At the r2SCAN level, an In atom (bonded to 5 O and 1 H; to 6 O without the defect; 2.20 Å from the defect) at an O vacancy holding one H (charge -1; as H on metal; the missing O was bonded to 1 In and 2 Ga; nearest metals Ga at 1.8 Å, Ga at 2.0 Å, In at 2.4 Å, Ga at 2.8 Å and In at 3.1 Å) in amorphous indium gallium oxide with an atomic In:Ga ratio of 2:1 (remark: not checked against measurements; a learned potential made the glass; it may ionize in a larger cell; metals trap two of the electrons, and in HSE06 such forms are almost never as stable as charge +1; without the cell's charged background, about 0.2 eV higher per unit of positive charge; with the core hole its sign may differ) shows an In 1s XPS binding energy shift (initial-state approximation) referenced to the mean of all In sites in the defect-free film of 0.15 eV and an In 1s binding energy shift in the initial-state approximation, relative to the same atom without the defect of -0.21 eV.
At the r2SCAN level, an In atom (bonded to 5 O; to 6 O without the defect; 2.42 Å from the defect) at an O vacancy (charge +2; the missing O was bonded to 2 In and 2 Zn; nearest metals Zn at 2.3 Å, Zn at 2.4 Å, In at 2.4 Å, In at 2.7 Å and Zn at 2.9 Å) in amorphous indium zinc oxide with an atomic In:Zn ratio of 1:5 (remark: not checked against measurements; a learned potential made the glass; without the cell's charged background, about 0.2 eV higher per unit of positive charge; with the core hole its sign may differ) shows an In 1s XPS binding energy shift (initial-state approximation) referenced to the mean of all In sites in the defect-free film of -0.23 eV and an In 1s binding energy shift in the initial-state approximation, relative to the same atom without the defect of 0.19 eV.
According to r2SCAN, an In atom (bonded to 5 O; 3.03 Å from the defect) at an O vacancy holding two H (charge +2; as one H on metal and a hydroxyl; the missing O was bonded to 1 In and 2 Ga; nearest metals Ga at 1.9 Å, In at 2.2 Å, Ga at 2.5 Å, Ga at 2.8 Å and Ga at 3.6 Å) in amorphous indium gallium oxide with an atomic In:Ga ratio of 1:2 (remark: not checked against measurements; a learned potential made the glass; without the cell's charged background, about 0.2 eV higher per unit of positive charge; with the core hole its sign may differ) has an In 1s XPS binding energy shift (initial-state approximation) referenced to the mean of all In sites in the defect-free film of -0.11 eV and an In 1s binding energy shift in the initial-state approximation, relative to the same atom without the defect of 0.16 eV.
At the r2SCAN level, an In atom (bonded to 4 O and 2 H; to 5 O without the defect; 1.93 Å from the defect) at an O vacancy holding two H (charge 0; as two H on metals; the missing O was bonded to 3 In; nearest metals In at 2.1 Å, In at 2.2 Å, In at 2.2 Å, In at 3.0 Å and In at 3.4 Å) in non-crystalline In–Ga–Zn oxide with [In]:[Ga]:[Zn] = 4:1:1 (remark: not checked against measurements; a learned potential made the glass; with the core hole its sign may differ) shows an In 1s XPS binding energy shift (initial-state approximation) referenced to the mean of all In sites in the defect-free film of 0.35 eV and an In 1s binding energy shift in the initial-state approximation, relative to the same atom without the defect of 0.32 eV.
At the r2SCAN level, an In atom (bonded to 7 O; 3.25 Å from the defect) at interstitial H (charge +1; as a hydroxyl; nearest metals In at 2.6 Å, Ga at 2.6 Å, Ga at 2.7 Å, In at 2.9 Å and In at 2.9 Å) in amorphous indium gallium oxide with an atomic In:Ga ratio of 3:1 (remark: not checked against measurements; a learned potential made the glass; without the cell's charged background, about 0.2 eV higher per unit of positive charge; with the core hole its sign may differ) shows an In 1s XPS binding energy shift (initial-state approximation) referenced to the mean of all In sites in the defect-free film of -0.07 eV and an In 1s binding energy shift in the initial-state approximation, relative to the same atom without the defect of 0.05 eV.
According to r2SCAN, an In atom (bonded to 5 O and 1 H; to 6 O without the defect; 2.03 Å from the defect) at an O vacancy holding two H (charge +2; as one H on metal and a hydroxyl; the missing O was bonded to 3 In and 1 Zn; nearest metals In at 2.1 Å, In at 2.1 Å, Zn at 2.5 Å, In at 2.6 Å and Zn at 3.2 Å) in non-crystalline In–Ga–Zn oxide with [In]:[Ga]:[Zn] = 2:1:3 (remark: not checked against measurements; a learned potential made the glass; without the cell's charged background, about 0.2 eV higher per unit of positive charge; with the core hole its sign may differ) has an In 1s XPS binding energy shift (initial-state approximation) referenced to the mean of all In sites in the defect-free film of 0.35 eV and an In 1s binding energy shift in the initial-state approximation, relative to the same atom without the defect of 0.22 eV.
According to r2SCAN, an In atom (bonded to 5 O; 2.62 Å from the defect) at interstitial H (charge -1; as a hydroxyl; nearest metals In at 2.6 Å, Ga at 2.7 Å, In at 2.8 Å, Ga at 2.8 Å and In at 2.8 Å) in non-crystalline In–Ga–Zn oxide with [In]:[Ga]:[Zn] = 2:2:1 (remark: not checked against measurements; a learned potential made the glass; metals trap two of the electrons, and in HSE06 such forms are almost never as stable as charge +1; includes a lasting rearrangement of the glass; without the cell's charged background, about 0.2 eV higher per unit of positive charge; with the core hole its sign may differ) has an In 1s XPS binding energy shift (initial-state approximation) referenced to the mean of all In sites in the defect-free film of -0.48 eV and an In 1s binding energy shift in the initial-state approximation, relative to the same atom without the defect of -0.07 eV.
At the r2SCAN level, an In atom (bonded to 6 O; 3.91 Å from the defect) at an O vacancy holding one H (charge -1; as H on metal; the missing O was bonded to 3 In; nearest metals In at 1.9 Å, In at 2.0 Å, In at 2.4 Å, In at 3.0 Å and Ga at 3.5 Å) in non-crystalline In–Ga–Zn oxide with [In]:[Ga]:[Zn] = 3:2:1 (remark: not checked against measurements; a learned potential made the glass; metals trap two of the electrons, and in HSE06 such forms are almost never as stable as charge +1; without the cell's charged background, about 0.2 eV higher per unit of positive charge; with the core hole its sign may differ) shows an In 1s XPS binding energy shift (initial-state approximation) referenced to the mean of all In sites in the defect-free film of -0.59 eV and an In 1s binding energy shift in the initial-state approximation, relative to the same atom without the defect of 0.09 eV.
According to r2SCAN, an In atom (with a share of the trapped electrons; neighbours O at 2.07, 2.15 and 2.34 Å; H at 2.00 Å; nearest metal In at 2.92 Å; 1.66 Å from the defect) at an O vacancy with one H 2.1 Å away (charge -1; as H on metal; the missing O was bonded to 3 In and 1 Zn; the metals nearest to the vacant site are In at 1.6 Å, In at 1.8 Å, Zn at 2.4 Å, In at 2.8 Å and In at 3.5 Å) in amorphous In-Ga-Zn oxide (In:Ga:Zn = 10:1:1) (remark: not checked against measurements; a learned potential made the glass; it may ionize in a larger cell; metals trap two of the electrons, and in HSE06 such forms are almost never as stable as charge +1; without the cell's charged background, about 0.2 eV higher per unit of positive charge; with the core hole its sign may differ) has an In 1s XPS binding energy shift (initial-state approximation) referenced to the mean of all In sites in the defect-free film of 0.23 eV and an In 1s binding energy shift in the initial-state approximation, relative to the same atom without the defect of 0.18 eV.
At the r2SCAN level, an In atom (bonded to 6 O; 3.86 Å from the defect) at interstitial H (charge -1; as a hydroxyl; nearest metals Zn at 2.3 Å, In at 2.4 Å, Zn at 2.5 Å, Zn at 2.6 Å and In at 3.1 Å) in amorphous In-Zn oxide (In:Zn = 1:2) (remark: not checked against measurements; a learned potential made the glass; it may ionize in a larger cell; metals trap two of the electrons, and in HSE06 such forms are almost never as stable as charge +1; includes a lasting rearrangement of the glass; without the cell's charged background, about 0.2 eV higher per unit of positive charge; with the core hole its sign may differ) shows an In 1s XPS binding energy shift (initial-state approximation) referenced to the mean of all In sites in the defect-free film of -0.29 eV and an In 1s binding energy shift in the initial-state approximation, relative to the same atom without the defect of -0.31 eV.
According to r2SCAN, an In atom (neighbours O at 2.02, 2.06, 2.06, 2.15 and 2.47 Å; nearest metal In at 3.31 Å; 3.27 Å from the defect) at interstitial H (charge +1; as a hydroxyl; nearest metals In at 2.6 Å, In at 2.7 Å, In at 3.1 Å, In at 3.3 Å and In at 3.4 Å) in In<sub>2</sub>O<sub>3</sub> in the amorphous phase (remark: not checked against measurements; a learned potential made the glass; includes a lasting rearrangement of the glass; without the cell's charged background, about 0.2 eV higher per unit of positive charge; with the core hole its sign may differ) has an In 1s XPS binding energy shift (initial-state approximation) referenced to the mean of all In sites in the defect-free film of 0.00 eV and an In 1s binding energy shift in the initial-state approximation, relative to the same atom without the defect of 0.21 eV.
At the r2SCAN level, an In atom (bonded to 6 O; 2.80 Å from the defect) at interstitial H (charge +1; as a hydroxyl; nearest metals Ga at 2.5 Å, Ga at 2.6 Å, Ga at 2.6 Å, Zn at 2.7 Å and In at 2.8 Å) in non-crystalline In–Ga–Zn oxide with [In]:[Ga]:[Zn] = 2:3:1 (remark: not checked against measurements; a learned potential made the glass; without the cell's charged background, about 0.2 eV higher per unit of positive charge; with the core hole its sign may differ) shows an In 1s XPS binding energy shift (initial-state approximation) referenced to the mean of all In sites in the defect-free film of -0.02 eV and an In 1s binding energy shift in the initial-state approximation, relative to the same atom without the defect of -0.17 eV.
At the r2SCAN level, an In atom (bonded to 6 O; 3.03 Å from the defect) at interstitial H (charge -1; as a hydroxyl; nearest metals Zn at 2.6 Å, In at 2.6 Å, In at 2.9 Å, In at 2.9 Å and In at 3.0 Å) in non-crystalline In–Ga–Zn oxide with [In]:[Ga]:[Zn] = 2:1:2 (remark: not checked against measurements; a learned potential made the glass; it may ionize in a larger cell; metals trap two of the electrons, and in HSE06 such forms are almost never as stable as charge +1; without the cell's charged background, about 0.2 eV higher per unit of positive charge; with the core hole its sign may differ) shows an In 1s XPS binding energy shift (initial-state approximation) referenced to the mean of all In sites in the defect-free film of -0.53 eV and an In 1s binding energy shift in the initial-state approximation, relative to the same atom without the defect of -0.14 eV.
At the r2SCAN level, an In atom (bonded to 6 O; 3.67 Å from the defect) at interstitial H (charge +1; as a hydroxyl; nearest metals Zn at 2.4 Å, In at 2.6 Å, Zn at 2.7 Å, In at 2.7 Å and In at 2.8 Å) in amorphous indium zinc oxide with an atomic In:Zn ratio of 5:1 (remark: not checked against measurements; a learned potential made the glass; without the cell's charged background, about 0.2 eV higher per unit of positive charge; with the core hole its sign may differ) shows an In 1s XPS binding energy shift (initial-state approximation) referenced to the mean of all In sites in the defect-free film of -0.56 eV and an In 1s binding energy shift in the initial-state approximation, relative to the same atom without the defect of 0.12 eV.
At the r2SCAN level, an In atom (bonded to 5 O; 2.06 Å from the defect) at an O vacancy (charge +2; the missing O was bonded to 1 In, 1 Ga and 1 Zn; nearest metals In at 2.1 Å, Ga at 2.1 Å, Zn at 2.4 Å, In at 3.2 Å and Ga at 3.3 Å) in non-crystalline In–Ga–Zn oxide with [In]:[Ga]:[Zn] = 3:1:1 (remark: not checked against measurements; a learned potential made the glass; without the cell's charged background, about 0.2 eV higher per unit of positive charge; with the core hole its sign may differ) shows an In 1s XPS binding energy shift (initial-state approximation) referenced to the mean of all In sites in the defect-free film of -0.02 eV and an In 1s binding energy shift in the initial-state approximation, relative to the same atom without the defect of 0.10 eV.
At the r2SCAN level, an In atom (bonded to 5 O; 3.98 Å from the defect) at interstitial H (charge -1; as H on metal; nearest metals In at 1.9 Å, Ga at 1.9 Å, Zn at 2.6 Å, Ga at 2.8 Å and Zn at 3.1 Å) in non-crystalline In–Ga–Zn oxide with [In]:[Ga]:[Zn] = 1:4:1 (remark: not checked against measurements; a learned potential made the glass; usually not the lowest form at this charge; includes a lasting rearrangement of the glass; without the cell's charged background, about 0.2 eV higher per unit of positive charge; with the core hole its sign may differ) shows an In 1s XPS binding energy shift (initial-state approximation) referenced to the mean of all In sites in the defect-free film of -0.41 eV and an In 1s binding energy shift in the initial-state approximation, relative to the same atom without the defect of 0.03 eV.